First-principles data

Crystal; Theory; Distance to the nearest Au atom (at its lowest site) [Å]; Height above the clean surface's outermost atom (at its lowest site) [Å]; Bader charge (at its lowest site) [e]; Magnitude of its Hirshfeld spin moment (at its lowest site) [μB]
single indium atom on the (100) face of gold; r2SCAN+rVV10; 2.78; 1.80; 0.61; 0.00